With WC, we obtain for Hg-site Ag (Ag_Hg) (site 6 of 7) in Hg7Se3Te4 (#8) (substituted fraction x = 1/21) (remark: doubtful: it includes the strain energy of another functional's geometry) a substitution energy of 0.92 eV.